{"compound": "AsH3 adsorbed on 4H-SiC(0001), with one OH on each top Si atom", "system": "coverage 1.02 per nm², intact", "method": "r2SCAN+rVV10", "remark": "not checked against measurements; an idealized termination", "adsorption energy (negative if bound) [eV]": -0.21}
{"compound": "cyclic adsorbate cyclo[CH(CH₂CH₃)CH₂CH₂CH₂CH₂] on a Ru(101̄5) slab", "method": "rev-vdW-DF2", "remark": "this method missed its lab check", "adsorption energy E_ads (negative = bound) [eV]": -1.06, "ΔE_form (ref. CH₄(g) and H₂(g)) [eV]": 3.57}
{"compound": "adsorbed TaF₅ on Si(111):H with every surface Si site bearing one H", "system": "coverage 0.87 per nm², intact", "method": "RPBE-D3//r2SCAN+rVV10", "remark": "not checked against measurements; counts from the monomer, though the vapour can be largely dimers", "adsorption energy (negative if bound) [eV]": -0.36}
{"compound": "C-precovered Mo(110) (5.3 C per nm²) with adsorbed CO₂", "system": "1.12 nm² cell", "method": "rev-vdW-DF2", "remark": "this method missed its lab check on clean surfaces; the surface itself rearranges; the layer has a lower arrangement that the search missed", "adsorption energy E_ads (negative = bound) [eV]": -2.18, "adsorption energy difference from the bare surface (positive if weaker) [eV]": -0.62}
{"compound": "GaMe3 adsorbed on α-cristobalite SiO2(101) with 4.9 single silanols per nm²", "system": "coverage 0.61 per nm², intact", "method": "rev-vdW-DF2//r2SCAN+rVV10", "remark": "the same calculation in r2SCAN+rVV10 missed its lab check", "adsorption energy (negative if bound) [eV]": -0.64}
{"compound": "amorphous Al₂O₃ bearing 7.2 OH per nm², with adsorbed ClF₃", "system": "coverage 0.90 per nm², intact", "method": "HSE06-D3//r2SCAN+rVV10", "remark": "not checked against measurements; one small patch, and a learned potential made the glass; the surface is metastable, as it has a lower form; at best metastable, as a reacted form is lower in r2SCAN+rVV10", "adsorption energy (negative if bound) [eV]": -0.88}
{"compound": "SiCl4 adsorbed on fluorinated monoclinic HfO2(-111), with 18.3 F per nm²", "system": "coverage 0.76 per nm², intact", "method": "r2SCAN+rVV10", "remark": "not checked against measurements; the surface is metastable, as it has a lower form", "adsorption energy (negative if bound) [eV]": -0.46}
{"compound": "H₂ adsorbed on the clean anatase TiO₂(101) surface", "system": "coverage 0.86 per nm², intact", "method": "r2SCAN+rVV10", "adsorption energy (negative if bound) [eV]": -0.16}